Computed values

## In2GaAs3 [Cm]
DFT-LDA results
atomic volume: 25.7 Å³/atom

## AgInSn [Cm], (010) surface plane, slab thickness = 10.6 Å
GGA-PBE results
remark: doubtful
electronic DOS in a window of about ±0.2 eV centered on the Fermi energy: 0.383 states/eV per atom

## Al5GaAs4Sb2 [Cm]
r²SCAN results
volumetric mass density: 4.161 g cm⁻³
mean NN distance: 2.490 angstrom
unit-cell edge length a: 7.148 angstrom
cell length b: 12.39 angstrom
lattice parameter c: 7.148 angstrom
cell angle beta (conventional cell): 109.5 °

## α-cristobalite SiO$_2$ [P4$_1$2$_1$2]
MS2 results
remark: doubtful: it includes the strain energy of another functional's geometry
heat of formation: -2.92 eV/atom
lab value: formation enthalpy -909.5 kJ/mol (α-cristobalite, 298 K)

## ScGaAlN$_3$ [P3m1], neutral N self-interstitial, 36-atom supercell
GGA-PBE results
maximum host-atom displacement: 0.720 angstrom

## NaLaS$_2$ [I4$_1$/amd], (110) surface plane, slab thickness = 6.1 Å
GGA-PBE results
remark: doubtful: it includes the strain energy of another functional's geometry
surface energy: 0.85 J/m2

## half-Heusler DyNiSb
r²SCAN results
maximum spin magnetic moment on a single atom: 4.809 μB

## Y2Bi2Se3Te3 [P1], Cl substituting for Se (site 1 of 3), 1 in 9
PBE+D3(BJ) results
unit-cell edge length a: 4.183 angstrom
cell length b: 7.231 angstrom
lattice parameter c: 10.34 angstrom
average distance from the impurity site to the 6 nearest atoms: 3.196 angstrom
relative change in volume per atom: 0.495 %